Formula  Space group  System  Functional  Remark  Result
Ta8Cr  I4/mmm  (110) surface, 6.9 Å film  hybrid DFT (HSE06)  -  density of states within about 0.2 eV of the Fermi level 0.991 states/eV per atom
Cu$_{2}$MgSiS$_{2}$Se$_{2}$(110)  Fmm2  13.8 Å thick film  DFT (LDA)  doubtful: it includes the strain energy of another functional's geometry  surface energy 0.92 J/m²
CuAuLa$_{2}$(110)  Pmn2$_{1}$  7.9 Å thick film  DFT (r2SCAN)  -  mean distance to the nearest neighbour 2.883 Å; distance between the film's outermost nuclei 6.967 Å; shortest distance between two atoms 2.654 Å
NiZr$_{3}$Hf$_{3}$Sb$_{2}$  P31m  neutral H interstitial (H$_{i}$), 27-atom cell, μ$_{i}$ = μ$_{i}$(pure element)  SOGGA  doubtful: it includes the strain energy of another functional's geometry  defect formation energy -0.75 eV
Fe13Ge3  Pm-3m  Mg substituting for Fe (site 2 of 4), 1 in 26  PBEsol+DMFT  -  largest lasting moment of a d shell in the paramagnet 2.381 μB; largest instantaneous moment of a d shell 2.630 μB
AuPtCa$_{2}$(010)  Amm2  3.9 Å thick film  DFT (r2SCAN)  doubtful  density of states within about 0.2 eV of the Fermi level 0.580 states/eV per atom
LaFAt2  R3m  sheet, 1 layer  HSE06+D3  -  calculated smallest direct gap 3.162 eV
SrRhGa6  P4/mmm  neutral Ga vacancy (5-fold site), 32-atom cell, from the pure elements  DFT (LDA)  doubtful: it includes the strain energy of another functional's geometry  defect formation energy 1.40 eV
Al$_{3}$Sc$_{2}$Ge$_{2}$  C2/m  -  DFT (r2SCAN)  -  energy of formation -0.53 eV per atom
Sr4CdInAg8Ga6  I-42m  -  PET-OMat-S (machine-learned potential)  -  bulk modulus 48 GPa
AlPt$_{2}$Ba$_{2}$(11-20)  R-3m  6.5 Å thick film  DFT (r2SCAN)  doubtful  density of states within about 0.2 eV of the Fermi level 0.614 states/eV per atom
Ga$_{2}$FeRu$_{3}$  P4/mmm  Cd atom occupying a Ga lattice site (Cd$_{Ga}$), on 1 of 8 sublattice sites  DFT (PBEsol)  -  substitution energy 1.91 eV
Al$_{3}$GaN$_{2}$SbAs  Cm  -  DFT (PBEsol)  doubtful: the cell and its end members may not have kept one structure  energy of mixing from GaAl3N2Sb2 and GaAl3N2As2 in the Cmm2 structure 25.71 meV/atom
Cu$_{5}$Pt$_{7}$  P4mm  Ni atom occupying a Pt lattice site (Ni$_{Pt}$) (site 4 of 7), 14.3% Ni substitution  WC  -  density of states within about 0.4 eV of the Fermi level 1.052 states/eV per atom; net spin moment of the cell 0.000 μB; largest spin moment on one atom 0.000 μB
Pd$_{2}$Sr$_{3}$As$_{3}$(010)  Cmcm  11.2 Å thick film  hybrid DFT (HSE06)  -  density of states within about 0.2 eV of the Fermi level 0.403 states/eV per atom
Br1 N3 Pb1  Pnma  (010) face, 4.2 Å thick layer  hybrid DFT (HSE06)  -  calculated band gap 3.90 eV
Sr2NiCu  R3m  (11-20) surface, 6.2 Å film  BEEF-vdW  -  work function 3.13 eV
K2YBiS4  P2/m  neutral Y interstitial, 32-atom cell, from the pure elements  DFT (PBEsol)  -  defect formation energy -0.29 eV
ZnPt$_{9}$V$_{2}$  P4/mmm  neutral Pt monovacancy (v$_{Pt}$) (site 3 of 4), supercell of 48 atoms  DFT (r2SCAN)  -  density of states within about 0.4 eV of the Fermi level 0.762 states/eV per atom; spin polarisation near the Fermi level 36.42 %; net spin moment of the cell 7.142 μB; largest spin moment on one atom 1.359 μB
Ag$_{2}$RbPS$_{2}$Se$_{2}$  C2  Pb atom occupying an Ag lattice site (Pb$_{Ag}$), on 1 of 8 sublattice sites  DFT (LDA)  doubtful: the moment doesn't fit the electron count, so bands are partly filled on this k-mesh  net spin moment of the cell 0.755 μB; largest spin moment on one atom 0.143 μB
CuAgAl2STe3  P1  -  MACE-MPA-0 (machine-learned potential)  -  energy of formation -0.45 eV per atom
Al$_{5}$AgTi$_{4}$  P4/mmm  neutral Ti monovacancy (V$_{Ti}$) (site 2 of 2), 40-atom cell, μ$_{i}$ = μ$_{i}$(pure element)  DFT (PBEsol)  -  defect formation energy 1.86 eV
Bi$_{2}$Ca$_{4}$Sb  I-42d  neutral Bi monovacancy (V$_{Bi}$), supercell of 28 atoms  DFT (r2SCAN)  -  mean outward shift of the defect site's first shell of neighbours 0.208 Å; largest shift of a host atom 0.280 Å
Ni$_{6}$VGe$_{6}$(10-11)  P6/mmm  3.8 Å thick film  DFT (PBEsol)  -  surface energy 1.51 J/m²
Al$_{4}$Mo$_{11}$Nb  Amm2  neutral Nb-on-Mo antisite defect (Nb$_{Mo}$) (site 1 of 6), 32-atom cell, μ$_{i}$ = μ$_{i}$(pure element)  DFT (r2SCAN)  -  defect formation energy -0.06 eV
In$_{2}$ZnCaN$_{2}$  Imma  -  DFT (PBEsol)  -  energy of formation -0.10 eV per atom
Zr$_{4}$CN$_{3}$(110)  P4/mmm  9.2 Å thick film  DFT (LDA)  doubtful: it includes the strain energy of another functional's geometry  surface energy 1.85 J/m²
Ga3NPSb  Imm2  -  DFT (PBEsol)  -  density of states within about 0.2 eV of the Fermi level 0.207 states/eV per atom
TaHfB$_{4}$  P6/mmm  -  hybrid DFT (HSE06)  -  density of states within about 0.4 eV of the Fermi level 0.200 states/eV per atom
CdLa$_{3}$Mg$_{2}$  Amm2  -  DFT (r2SCAN)  -  density of states within about 0.4 eV of the Fermi level 0.939 states/eV per atom
PdPtZrSc  -  (110) surface slab, ≈9-Å-thick layer  DFT (LDA)  -  calculated band gap 0.00 eV
Al$_{2}$GaIn$_{4}$As$_{7}$  P1  neutral Al-on-As antisite defect (Al$_{As}$) (site 7 of 7), supercell of 28 atoms  hybrid DFT (HSE06)  -  calculated widest gap near the Fermi level 0.580 eV; calculated gap between filled and empty levels 0.000 eV; net spin moment of the cell 0.000 μB; largest spin moment on one atom 0.000 μB